First-principles data

rSCAN gives Nb5C2N3 [R-3m, rhombohedral] (biaxially strained by +1.2% in the (0001) plane) a calculated VBM–CBM gap of 0.00 eV. HSE06@PBE predicts that HfGeSi4N8 [Pm, monoclinic] (uniaxial [010] strain of +0.75%) has a calculated VBM–CBM gap of 4.16 eV.